DFT results

| compound | symmetry | system | method | result |
|---|---|---|---|---|
| ZnSc2ZrN4 | I-4 | - | vdW-DF3-opt1 | formation energy -1.45 eV/atom |
| MgZnO2 | R3m | - | MS-B86bl | atomic volume 12.2 A^3/atom |
| monoclinic Zn₂WO₄ | C2/c, No. 15 | - | r²SCAN | a 7.925 Å; b-axis length 10.90 Å; c-axis length 4.787 Å; mass per unit volume 6.721 g/cm3; avg. NN distance rNN 1.872 Å; conventional unit cell angle β 115.2 degrees |
| tetragonal Ni₅Au | P4/mmm, No. 123 | - | PBEsol | K0 214 GPa |
| orthorhombic ordered Ga₀.₅Al₀.₅N | Pmmn, No. 59 | - | r²SCAN | atomic volume 8.8 A^3/atom |
| orthorhombic AgCuGa₂ | Pmm2, No. 25 | - | r²SCAN | calculated E_gap 0.00 eV |
| hexagonal SrCuBi | P6₃/mmc, No. 194 | - | LDA | atomic volume 25.7 A^3/atom |
| triclinic ordered Cu₂ZnGeSe₂.₅S₁.₅ | P1, No. 1 | - | HSE06 | maximum zone-centre phonon frequency ω_max of the modelled cell 371.0 cm-1 |
| hexagonal Zr₆PtBiSb | P6̄, No. 174 | - | OFR2 | mean density of states in a window of roughly ±0.4 eV centred on EF 0.719 states/eV per atom; energy of mixing ΔE_mix (reference states: Zr₆PtSb₂ and Zr₆PtBi₂, both in space group P6̄2m) -0.916 meV atom⁻¹ |
| alpha-PbO₂ | Pbcn, No. 60 | uniaxial [100] strain of -0.5% | PET-OMAD-S+D3(BJ) (machine-learned potential) | min. optical phonon freq. at Γ (imag. as negative) 69.31 cm-1 |
| tetragonal TaRh₂Al₃ | P4/mmm, No. 123 | - | optB88-vdW | atomic volume 14.6 A^3/atom |
| MgLa2SiO6 | I4/m | +1.2% biaxial strain in the (001) plane | DD-r²SCANH+SOC | calculated Eg^dir 6.006 eV |